DFT results

formula	space group	case	experiment	functional	remark	result
Al7Co2Fe2	C2/m, no. 12	(010)-oriented surface, 3.7-Å-thick slab	-	r²SCAN	doubtful	vacuum work function 4.31 eV
Hf6Sb2As	P-62m, no. 189	(10-10)-oriented surface, 6.5-Å-thick slab	-	HSE06	-	calculated bandgap energy 0.00 eV
Zr3IrNi2Zn3	P-62m	-	-	HSE06	-	density of states within about 0.2 eV of the Fermi energy 0.528 states/eV per atom
In3P2As	P-4m2	Fe substituting for In (site 2 of 3), 1 in 24	-	PBEsol	doubtful: the moment doesn't fit the electron count, so bands are partly filled on this k-mesh	total spin magnetic moment of the cell 3.66 μ_B; largest on-site spin moment 2.744 μ_B
Ti5As2S	Pbam, no. 55	-	-	PBEsol	-	E_form -1.07 eV/atom
Ga2Co21B6	Fm-3m, no. 225	Ir_Co defect (next to 2 B), substituted fraction x = 1/21	-	PBEsol	doubtful	total spin magnetic moment of the cell 18.1 μ_B
AgF	P63/mmc, no. 194	(10-10)-oriented surface, 10.6-Å-thick slab	bulk AgF (phase not stated): band gap = 2.8 eV (single crystal, indirect)	r²SCAN	-	calculated bandgap energy 0.00 eV
PbCaSr2Se4	P2/m, no. 10	-	-	HLE17	-	electron effective mass 0.39 m_e
TeO3	R-3c	P substituting for Te, 1 in 8	-	PBEsol	-	total spin magnetic moment of the cell 0.999 μ_B; largest on-site spin moment 0.136 μ_B
GaV3O8	Cm, no. 8	-	-	vdW-DF	-	largest on-site spin moment 0.894 μ_B
Sc2S3	R-3c, no. 167	(10-10)-oriented surface, 3.7-Å-thick slab	-	r2SCAN+rVV10	-	ionisation energy 6.67 eV
In2Ga3AsSb4	Imm2	-	-	WC	doubtful: it includes the strain energy of another functional's geometry	E_form -0.11 eV/atom
TaZr3Se7Te	Cm, no. 8	-	-	rVV10	-	atomic volume 25.9 A^3/atom
Bi2AuPtBa	P21/m, no. 11	-	-	r²SCAN	-	E_form -0.66 eV/atom
inverse Heusler CoMn2Ge	F-43m, no. 216	Pt_Co defect, substituted fraction x = 1/8	-	PBEsol	doubtful	lattice parameter along the a axis 5.683 angstrom; ⟨d_NN⟩ (dopant site, 8-fold coordination) 2.557 angstrom; relative change in mean atomic volume 1.905 %
TiNb2N3	P-6m2	-	-	mBEEF	doubtful: it includes the strain energy of another functional's geometry	E_form -1.36 eV/atom